crystal & system & method & Cu–O distance to the 6 nearest O neighbors [Å] & Cu–O stretching force constant for the 6 nearest O neighbors [eV/Å²] \\
\hline
rock-salt MgO & Cu at the Mg position (Cu$_\text{Mg}$), q = -1 & r2SCAN & 2.22 & 1.4 \\